Computed values

Within LDA, v(Ge)[0] (site 1 of 2) in orthorhombic SnGe2SiO8 in Cmm2, no. 35 (supercell of 24 atoms) (remark: doubtful: the moment doesn't fit the electron count, so bands are partly filled on this k-mesh) is found to have a total magnetic moment per cell of 3.641 μB and a maximum site-projected spin moment of 0.638 μB. Within r2SCAN, Fe substituting for Sc in ScAl2N3 in P63mc (1 in 6) is found to have a total magnetic moment per cell of 5 μB and a maximum site-projected spin moment of 3.448 μB. Bi(Te)[0] (next to 2 Bi and 1 Sb) in a sheet of BiSbTe3 (supercell of 20 atoms) was studied in PBE (remark: doubtful: the moment doesn't fit the electron count, so bands are partly filled on this k-mesh), where its total magnetic moment per cell equals 0.653 μB and its maximum site-projected spin moment equals 0.052 μB. Al(Mg) in zinc-blende MgSe (with 3.7% aluminum) was studied in PBEsol (remark: doubtful: the moment doesn't fit the electron count, so bands are partly filled on this k-mesh), where its total magnetic moment per cell equals 0.744 μB and its maximum site-projected spin moment equals 0.041 μB. Within PBE, v(Ti)[0] in monoclinic ZrTiO4 in P2/c, no. 13 (supercell of 36 atoms) is found to have a total magnetic moment per cell of 4 μB and a maximum site-projected spin moment of 0.709 μB. Within PBEsol, Zn(Ga) in trigonal ScInGa2O6 in P-3m1, no. 164 (sublattice concentration 1/6) is found to have a total magnetic moment per cell of 1.001 μB and a maximum site-projected spin moment of 0.195 μB. Zr(Y) in monoclinic YNbO4 in P2/c, no. 13 (sublattice concentration 1/4) was studied in TPSS, where its total magnetic moment per cell equals 1 μB and its maximum site-projected spin moment equals 0.684 μB. V(Na)[0] in defect pyrochlore NaSbO3 (supercell of 40 atoms) was studied in PBE, where its total magnetic moment per cell equals 1 μB and its maximum site-projected spin moment equals 0.073 μB. A neutral O vacancy (next to 1 Al and 1 Nb) in Ba2AlNbO6 in P4/mmm (30-atom cell) was studied in PBEsol (remark: doubtful: the moment doesn't fit the electron count, so bands are partly filled on this k-mesh), where its total magnetic moment per cell equals 1 μB and its maximum site-projected spin moment equals 0.169 μB. Au(Co) in cubic CoAl2O4 in Fd-3m, no. 227 (sublattice concentration 1/4) was studied in vdW-DF (remark: doubtful: the moment doesn't fit the electron count, so bands are partly filled on this k-mesh), where its total magnetic moment per cell equals 2.375 μB and its maximum site-projected spin moment equals 2.702 μB. Within PBEsol, v(Sr)[0] in hexagonal Li2SrHfGe2 in P-62m, no. 189 (supercell of 36 atoms) (remark: doubtful: the moment doesn't fit the electron count, so bands are partly filled on this k-mesh) is found to have a total magnetic moment per cell of 0.812 μB and a maximum site-projected spin moment of 0.178 μB. Within PBE+D3(BJ), v(I)[0] in a sheet of BaBrI (supercell of 36 atoms) is found to have a total magnetic moment per cell of 1 μB and a maximum site-projected spin moment of 0.330 μB. V(Hf)[0] (next to 4 N and 3 O) in monoclinic Hf2N2O in C2/m, no. 12 (supercell of 30 atoms) was studied in PBE, where its total magnetic moment per cell equals 2 μB and its maximum site-projected spin moment equals 0.624 μB. Within PBEsol, N substituting for O (next to 1 Hf and 1 Sn) in HfSnO4 in Pmma (6.25% N) is found to have a total magnetic moment per cell of 1 μB and a maximum site-projected spin moment of 0.637 μB. Within SCAN, Bi substituting for Ge in GeSiO4 in Cmmm (1 in 4) (remark: doubtful) is found to have a total magnetic moment per cell of 0.500 μB and a maximum site-projected spin moment of 0.145 μB. Pb substituting for Sc (site 1 of 2) in Y2Sc2AlN5 in Cm (25% Pb) was studied in PBE (remark: doubtful: the moment doesn't fit the electron count, so bands are partly filled on this k-mesh), where its total magnetic moment per cell equals 0.857 μB and its maximum site-projected spin moment equals 0.147 μB. Within PBEsol, v(In)[0] (next to 2 As and 2 P) in orthorhombic In2Ga2P3As in Pmm2, no. 25 (supercell of 32 atoms) (remark: doubtful) is found to have a total magnetic moment per cell of 0.106 μB and a maximum site-projected spin moment of 0.018 μB. Br(S) (next to 3 Sb) in a sheet of Bi2Sb2S3Te3 (sublattice concentration 1/6) was studied in PBEsol (remark: doubtful), where its total magnetic moment per cell equals 0.284 μB and its maximum site-projected spin moment equals 0.019 μB. Within r2SCAN+D3(BJ), Bi(Zr) in monoclinic HfZrS4 in C2/m, no. 12 (with 25% bismuth) (remark: doubtful) is found to have a total magnetic moment per cell of 0.127 μB and a maximum site-projected spin moment of 0.012 μB. O substituting for N in a sheet of BN (1 in 16) was studied in PBE, where its total magnetic moment per cell equals 1 μB and its maximum site-projected spin moment equals 0.070 μB. Within PBE+U, N(O) (2-fold site) in orthorhombic PbTiO3 in Cmm2, no. 35 (biaxial ε∥ = +1% on (110), doping level 1/18) is found to have a total magnetic moment per cell of 1 μB and a maximum site-projected spin moment of 0.671 μB. Within mBJ, C(N) (site 1 of 4) in trigonal Ge3N4 in P31c, no. 159 (sublattice concentration 1/16) is found to have a total magnetic moment per cell of 1 μB and a maximum site-projected spin moment of 0.438 μB. Bi(Hf) in pyrochlore Y2Hf2O7 in Fd-3m, no. 227 (sublattice concentration 1/8) was studied in r2SCAN+rVV10, where its total magnetic moment per cell equals 1 μB and its maximum site-projected spin moment equals 0.164 μB. Within r2SCAN, Se(Br) in cubic CsK3Br4 in Im-3m, no. 229 (with 25% selenium) is found to have a total magnetic moment per cell of 1 μB and a maximum site-projected spin moment of 0.509 μB. Within PBEsol, F(O) (site 4 of 4) in monoclinic Y2TaNbO8 in C2, no. 5 (sublattice concentration 1/16) is found to have a total magnetic moment per cell of 1 μB. A neutral Si vacancy (next to 1 Si and 3 Sn) in SnSi3 in P3m1 (36-atom cell) was studied in HSE06 (remark: doubtful), where its total magnetic moment per cell equals 0.000 μB. Within PBE+D3(BJ), Au(Cd) (site 7 of 8) in trigonal Cd8SSe4Te3 in P3m1, no. 156 (with 4.17% gold) (remark: doubtful) is found to have a total magnetic moment per cell of 0.483 μB and a maximum site-projected spin moment of 0.094 μB. Cd(In) in hexagonal InGaTe2 in P-6m2, no. 187 (sublattice concentration 1/8) was studied in LDA (remark: doubtful), where its total magnetic moment per cell equals 0.000 μB and its maximum site-projected spin moment equals 0.000 μB. Br(S) (site 2 of 3) in orthorhombic Cu2CdGeS4 (with 12.5% bromine) was studied in PBEsol (remark: doubtful: the moment doesn't fit the electron count, so bands are partly filled on this k-mesh), where its total magnetic moment per cell equals 0.534 μB and its maximum site-projected spin moment equals 0.074 μB. Within r2SCAN, v(Si)[0] (site 1 of 2) in tetragonal YSi2TaO8 in I-4, no. 82 (supercell of 24 atoms) is found to have a total magnetic moment per cell of 4 μB and a maximum site-projected spin moment of 0.672 μB. Ge(B) in tetragonal B2Te5 in I4/m, no. 87 (sublattice concentration 1/8) was studied in HSE06+D3(BJ) (remark: doubtful), where its total magnetic moment per cell equals 0.251 μB and its maximum site-projected spin moment equals 0.023 μB. A neutral Mo interstitial in 2H-MoS2 in P63/mmc (24-atom cell) was studied in LDA, where its total magnetic moment per cell equals 0.001 μB and its maximum site-projected spin moment equals 0.001 μB.